Calculations on Ir1 La2 Ni1 (space group #8) with HSE12 yield an average DOS within approximately ±0.4 eV of the Fermi level of 0.684 states/eV per atom, an ω_max(Γ) of the simulation cell of 265.9 cm-1 and an enthalpy of mixing ΔH_mix from the R-3m end members LaIr and LaNi of -27.96 meV per atom.
Calculations on C2 Ga1 Nb3 (space group #194) with r²SCAN yield an average DOS within approximately ±0.4 eV of the Fermi level of 0.288 states/eV per atom.
Calculations on In4 Pd1 Pt7 (space group #2) with GGA-PBEsol yield an average DOS within approximately ±0.4 eV of the Fermi level of 0.381 states/eV per atom, a Hill shear modulus of 59.17 GPa, a VRH Young's modulus of 161.2 GPa, an ω_max(Γ) of the simulation cell of 191.0 cm-1, an enthalpy of mixing ΔH_mix from the C2/m end members Pd₂In and Pt₂In of -9.501 meV per atom and a Poisson's ratio from the Hill-averaged bulk and shear moduli of 0.363.
Calculations on As3 Hf1 La1 Zn1 (space group #11) with DFT-LDA yield an average DOS within approximately ±0.4 eV of the Fermi level of 0.157 states/eV per atom.
Calculations on Hf1 S4 Se4 Sn2 Ti1 (space group #1) with vdW-DF-cx yield an average DOS within approximately ±0.4 eV of the Fermi level of 0.260 states/eV per atom.
Calculations on C6 Si5 Ta1 (space group #156) with HSE yield an average DOS within approximately ±0.4 eV of the Fermi level of 0.129 states/eV per atom.
With GGA-PBEsol, we obtain for Co2 Ir1 Ni1 (space group #22) (remark: doubtful: it relaxed to a cell whose proportions differ from the given one's by over 8%) an average DOS within approximately ±0.4 eV of the Fermi level of 1.467 states/eV per atom, a spin polarisation in the vicinity of the Fermi level of -15.06 %, an ω_max(Γ) of the simulation cell of 274.8 cm-1, a maximum atom-resolved spin moment of 1.523 Bohr magnetons and an enthalpy of mixing ΔH_mix from the I41/amd end members IrCo and NiCo of 44.29 meV per atom.
Calculations on Ge1 Ir1 (space group #62) with GGA-PBEsol yield an average DOS within approximately ±0.4 eV of the Fermi level of 0.530 states/eV per atom and an ω_max(Γ) of the simulation cell of 260.7 cm-1.
Calculations on Nb2 Pd1 Pt5 (space group #21) with BEEF-vdW yield an average DOS within approximately ±0.4 eV of the Fermi level of 0.580 states/eV per atom and an enthalpy of mixing ΔH_mix from the I4/mmm end members NbPd₃ and NbPt₃ of -8.383 meV per atom.
Calculations on Bi3 Hf4 Sb3 Sn2 (space group #42) with DFT-LDA yield an average DOS within approximately ±0.4 eV of the Fermi level of 0.404 states/eV per atom.
Calculations on Bi1 Mn1 Rh1 (space group #216) with AM05 yield an average DOS within approximately ±0.4 eV of the Fermi level of 0.746 states/eV per atom, a spin polarisation in the vicinity of the Fermi level of 1.99 % and a maximum atom-resolved spin moment of 3.721 Bohr magnetons.
With GGA-PBEsol, we obtain for C3 Nb1 Ta1 V1 (space group #99) an average DOS within approximately ±0.4 eV of the Fermi level of 0.450 states/eV per atom, a Hill shear modulus of 213.2 GPa, a VRH Young's modulus of 524.2 GPa, a c11 of 601.7 GPa, a c12 of 239.2 GPa and a c13 of 136.4 GPa.
With r2SCAN+rVV10, we obtain for Cd1 Mn2 V1 (space group #65) (remark: doubtful) an average DOS within approximately ±0.4 eV of the Fermi level of 0.418 states/eV per atom, a spin polarisation in the vicinity of the Fermi level of 3.37 % and a maximum atom-resolved spin moment of 3.766 Bohr magnetons.
With DFT-LDA, we obtain for Ba1 Fe2 O6 Sr1 (space group #225) an average DOS within approximately ±0.4 eV of the Fermi level of 0.253 states/eV per atom, a spin polarisation in the vicinity of the Fermi level of -27.79 % and a maximum atom-resolved spin moment of 2.514 Bohr magnetons.
Calculations on Al1 C2 Ti2 V1 (space group #156) (constrained to the Ti₂NbAlC₂ lattice) with WC yield an average DOS within approximately ±0.4 eV of the Fermi level of 0.404 states/eV per atom.
Calculations on ZrNb5N6 (space group P-6m2) with HLE17 yield an average DOS within approximately ±0.4 eV of the Fermi level of 0.276 states/eV per atom.
Calculations on Nb5 W3 (space group #155) with WC yield an average DOS within approximately ±0.4 eV of the Fermi level of 1.085 states/eV per atom.
Calculations on Ag1 Ca4 Pd4 Zn1 (space group #12) with r2SCAN+D3(BJ) yield an average DOS within approximately ±0.4 eV of the Fermi level of 0.359 states/eV per atom and an enthalpy of mixing ΔH_mix from the Immm end members Ca₂Pd₂Zn and Ca₂Pd₂Ag of -5.161 meV per atom.
With optB88-vdW, we obtain for Sr4Sc4In3Ga (space group I4mm) (+1% uniaxial strain along [110]) an average DOS within approximately ±0.4 eV of the Fermi level of 0.740 states/eV per atom.
With r²SCAN, we obtain for Nb1 Ni2 Si3 (space group #8) an average DOS within approximately ±0.4 eV of the Fermi level of 0.376 states/eV per atom and an ω_max(Γ) of the simulation cell of 380.5 cm-1.
Calculations on W4GeSi7 (space group P4mm) with r2SCAN+SOC yield an average DOS within approximately ±0.4 eV of the Fermi level of 0.114 states/eV per atom.
Calculations on Au3 Cu2 (space group #12) with r2SCAN+SOC yield an average DOS within approximately ±0.4 eV of the Fermi level of 0.283 states/eV per atom.
With r²SCAN, we obtain for CoRh3Si8 (space group Pm-3m) an average DOS within approximately ±0.4 eV of the Fermi level of 0.295 states/eV per atom and an ω_max(Γ) of the simulation cell of 396.6 cm-1.
With GGA-PBEsol, we obtain for ZrIr2Pt (space group Cmmm) an average DOS within approximately ±0.4 eV of the Fermi level of 0.519 states/eV per atom.
With DFT-LDA, we obtain for Ag1 Be1 Cu1 Sn1 Te4 (space group #82) an average DOS within approximately ±0.4 eV of the Fermi level of 0.275 states/eV per atom.
With r²SCAN, we obtain for Se1 Sn1 Te7 Zr3 (space group #6) an average DOS within approximately ±0.4 eV of the Fermi level of 0.254 states/eV per atom.
With HSEsol+SOC, we obtain for Ag1 Pt1 (space group #123) (superlattice, 3/3 stacking) an average DOS within approximately ±0.4 eV of the Fermi level of 0.572 states/eV per atom.
Calculations on Nb3 Se8 Ta1 (space group #166) with r2SCAN+D3(BJ) yield an average DOS within approximately ±0.4 eV of the Fermi level of 0.519 states/eV per atom, an ω_max(Γ) of the simulation cell of 304.6 cm-1 and an enthalpy of mixing ΔH_mix from the R-3m end members TaSe₂ and NbSe₂ of -1.728 meV per atom.
With optB88-vdW, we obtain for tetragonal FeSi₂ an average DOS within approximately ±0.4 eV of the Fermi level of 0.459 states/eV per atom.
With HSE, we obtain for La4 O4 Pb3 Sn1 (space group #107) (remark: doubtful) an average DOS within approximately ±0.4 eV of the Fermi level of 0.243 states/eV per atom.
Calculations on CsCl-type ScAg with WC yield an average DOS within approximately ±0.4 eV of the Fermi level of 0.997 states/eV per atom.
With rVV10, we obtain for V3S2Se3Te (space group Cm) an average DOS within approximately ±0.4 eV of the Fermi level of 0.508 states/eV per atom, a spin polarisation in the vicinity of the Fermi level of -31.95 % and a maximum atom-resolved spin moment of 0.785 Bohr magnetons.